First-principles data

Calculations on the etch step (*Si)2(*SiCl)Si• + IF5(g) → (*Si)2(*SiCl)SiF + IF4(g) (the dangling bond taking F from IF5) on Si(100)-(2×1):Cl with one Cl on each dimer atom (in-plane supercell area: 1.18 nm2) with HSE06-D3(BJ)//r2SCAN+rVV10 with a CCSD(T) cluster correction (remark: this method missed its lab check on barriers; its electronic state is in doubt; semilocal DFT tends to lower or remove radicals' barriers) yield a barrier for the reverse step, starting from the adsorbed products of 2.24 eV and an overall activation barrier including product desorption (maximum energy increase from any state to a subsequent one) of 0.54 eV.